| compound | space group | system | method | remark | result |
|---|---|---|---|---|---|
| Ti<sub>2</sub>W<sub>3</sub>N<sub>5</sub> | P-6m2 | substitutional C on the N site (site 2 of 3), 1 out of 20 | DFT-HSE06 | - | DOS near E<sub>F</sub> (about ±0.4 eV) 0.157 states/eV per atom |
| Rh2NiInB | P4/mmm | neutral In vacancy, 30-atom cell | HSE12 | - | DOS near E<sub>F</sub> (about ±0.4 eV) 0.440 states/eV per atom |
| Au<sub>4</sub>In<sub>7</sub>Bi | P-43m | substitutional Zn on the In site (site 1 of 3), 1 out of 14 | DFT-r2SCAN | - | DOS near E<sub>F</sub> (about ±0.4 eV) 0.323 states/eV per atom |
| enargite-type Cu<sub>3</sub>SbS<sub>4</sub> | - | substitutional N on the S site (site 2 of 3), 1 out of 16 | DFT-HSE06 | - | DOS near E<sub>F</sub> (about ±0.4 eV) 0.247 states/eV per atom |
| Be<sub>12</sub>Pd | I4/mmm | neutral Be vacancy (site 2 of 3), periodic cell with 52 atoms | DFT-HSE06 | - | DOS near E<sub>F</sub> (about ±0.4 eV) 0.127 states/eV per atom |
| TaIr<sub>5</sub> | Cmmm | neutral Ta vacancy, periodic cell with 36 atoms | DFT-r2SCAN | - | DOS near E<sub>F</sub> (about ±0.4 eV) 0.739 states/eV per atom |
| Co<sub>2</sub>Al<sub>3</sub> | I4/mmm | - | DFT-HSE06 | - | DOS near E<sub>F</sub> (about ±0.4 eV) 0.214 states/eV per atom; spin polarization P close to the Fermi level 19.40 %; largest on-site spin moment 0.995 Bohr magnetons |
| Cd2TaPd9 | P4/mmm | - | DFT-PBEsol | - | DOS near E<sub>F</sub> (about ±0.4 eV) 0.714 states/eV per atom |
| Mg<sub>2</sub>VNi<sub>9</sub> | P4/mmm | - | DFT-r2SCAN | doubtful: the average over energy may be far from the value at the Fermi level itself, and can even change the other way | DOS near E<sub>F</sub> (about ±0.4 eV) 0.668 states/eV per atom; spin polarization P close to the Fermi level -49.44 % |
| CaRu<sub>2</sub>Zn<sub>2</sub>B | P4/mmm | - | DFT-PBEsol | - | DOS near E<sub>F</sub> (about ±0.4 eV) 0.626 states/eV per atom |
| Sc<sub>3</sub>Au<sub>2</sub>Ga<sub>4</sub> | C2/m | substitutional Ge on the Ga site (next to 1 Au and 2 Ga), 1 out of 16 | DFT-HSE06 | - | DOS near E<sub>F</sub> (about ±0.4 eV) 0.347 states/eV per atom |
| Sr<sub>2</sub>Pd<sub>4</sub>ZnP<sub>3</sub> | C222 | substitutional Li on the Pd site (site 1 of 3), 1 out of 12 | r2SCAN+SOC | - | DOS near E<sub>F</sub> (about ±0.4 eV) 0.417 states/eV per atom |
| CoVS<sub>3</sub> | P2<sub>1</sub>/m | - | DFT-HSE06 | - | DOS near E<sub>F</sub> (about ±0.4 eV) 0.233 states/eV per atom |
| MgTa3B8 | P6/mmm | - | MVS | - | DOS near E<sub>F</sub> (about ±0.4 eV) 0.223 states/eV per atom |
| Fe<sub>6</sub>AlGe | P4/mmm | - | DFT-r2SCAN | - | DOS near E<sub>F</sub> (about ±0.4 eV) 0.459 states/eV per atom; spin polarization P close to the Fermi level -11.16 %; largest on-site spin moment 2.644 Bohr magnetons |
| CaPt<sub>2</sub>AuO<sub>6</sub> | C2/m | substitutional F on the O site (3-fold site), 1 out of 18 | DFT-HSE06 | - | DOS near E<sub>F</sub> (about ±0.4 eV) 0.193 states/eV per atom |